MACE-MPA-0 (machine-learned potential) gives a (100) slab of orthorhombic PdGe (film thickness 8.8 Å) an E<sub>surf</sub> of 1.27 J/m2. DFT (PBEsol) gives a (11-20) slab of ordered W<sub>0.5</sub>Mo<sub>0.5</sub>N [P3m1] (film thickness 5.8 Å) an E<sub>surf</sub> of 1.57 J/m2. DFT (PBEsol) gives a (110) slab of chalcopyrite CuGaSe<sub>2</sub> (film thickness 5.9 Å) an E<sub>surf</sub> of 0.40 J/m2. optB88-vdW predicts that a (110) slab of marshite (CuI) (film thickness 10.5 Å) has an E<sub>surf</sub> of 0.30 J/m2. PET-OMat-S (machine-learned potential) gives the (110) surface of PtNi3 [P4/mmm] (3.7 Å film) an E<sub>surf</sub> of 2.13 J/m2. PBE+D3(BJ) gives a (110) slab of zinc-blende CdO (film thickness 3.6 Å) (remark: doubtful: it includes the strain energy of another functional's geometry) an E<sub>surf</sub> of 0.82 J/m2. Experiment gives CdO (Fm-3m) a mean surface energy of 0.5 J/m² (rough surface enthalpy from heat of dissolution of powder, heat of solution calorimetry). PET-OMat-S (machine-learned potential) gives a (110) slab of zinc-blende CdTe [F-43m] (film thickness 6.8 Å) an E<sub>surf</sub> of 0.21 J/m2. DFT (PBEsol) predicts that a (110) slab of ordered Sn<sub>0.5</sub>Ge<sub>0.5</sub>O<sub>2</sub> [I4<sub>1</sub>md] (film thickness 4.6 Å) has an E<sub>surf</sub> of 1.06 J/m2. DFT (r2SCAN) predicts that a (110) slab of c-BN (film thickness 16.6 Å) (remark: doubtful: it includes the strain energy of another functional's geometry) has an E<sub>surf</sub> of 2.96 J/m2. DFT (PBEsol) gives a (110) slab of Sr<sub>2</sub>HfSiO<sub>6</sub> [Fm-3m] (film thickness 5.5 Å) an E<sub>surf</sub> of 2.27 J/m2. DFT (PBE) predicts that the (100) surface of ZrO2 [Pca21] (5.3 Å film) (remark: doubtful: it includes the strain energy of another functional's geometry) has an E<sub>surf</sub> of 1.03 J/m2. Measurements on ZrO2 (monoclinic, P21/c) find a mean surface energy of 2.9 J/m² (surface enthalpy, hydrated surface, averaged over facets, calorimetry on nanoparticles). DFT (PBEsol) gives a (110) slab of tetrataenite (NiFe) (film thickness 7.0 Å) an E<sub>surf</sub> of 2.82 J/m2. DFT (PBEsol) gives the (11-20) surface of PbSnSe2 [R-3m] (4.3 Å film) an E<sub>surf</sub> of 0.25 J/m2. r2SCAN+D4 gives a (100) slab of Ga<sub>3</sub>AsSb<sub>2</sub> [I-4m2] (film thickness 4.2 Å) (remark: doubtful: it includes the strain energy of another functional's geometry) an E<sub>surf</sub> of 0.58 J/m2. DFT (PBE) predicts that the (010) surface of Al2GeSiO7 [Cm] (7.8 Å film) (remark: doubtful: it includes the strain energy of another functional's geometry) has an E<sub>surf</sub> of 1.47 J/m2. DFT (PBEsol) gives a (101) slab of MoNi [P4/mmm] (film thickness 6.4 Å) an E<sub>surf</sub> of 2.61 J/m2. optB86b-vdW predicts that a (110) slab of CsCl-type ScCu (film thickness 4.6 Å) (remark: doubtful: it includes the strain energy of another functional's geometry) has an E<sub>surf</sub> of 1.46 J/m2. DFT (PBE) predicts that a (110) slab of B2 NiAl (film thickness 12.3 Å) has an E<sub>surf</sub> of 1.59 J/m2. DFT (PBEsol) predicts that the (010) surface of TiMo3CN [Imm2] (6.4 Å film) has an E<sub>surf</sub> of 2.26 J/m2. PET-OMat-S (machine-learned potential) predicts that a (100) slab of ThCr2Si2-type BaPd<sub>2</sub>As<sub>2</sub> [I4/mmm] (film thickness 8.9 Å) has an E<sub>surf</sub> of 0.51 J/m2. DFT (PBEsol) predicts that a (110) slab of Cs<sub>2</sub>TiCl<sub>4</sub>Br<sub>2</sub> [Imm2] (film thickness 18.0 Å) has an E<sub>surf</sub> of 0.07 J/m2. DFT (r2SCAN) predicts that a (110) slab of MnCoAl<sub>2</sub> [P4/mmm] (film thickness 7.9 Å) (remark: doubtful: it includes the strain energy of another functional's geometry) has an E<sub>surf</sub> of 2.02 J/m2. AM05 gives a (11-20) slab of ordered In<sub>0.4</sub>Ga<sub>0.4</sub>Al<sub>0.2</sub>As [R3m] (film thickness 4.1 Å) (remark: doubtful: it includes the strain energy of another functional's geometry) an E<sub>surf</sub> of 0.46 J/m2. DFT (PBEsol) predicts that a (110) slab of CoCuAl [F-43m] (film thickness 5.8 Å) (remark: doubtful) has an E<sub>surf</sub> of 1.52 J/m2.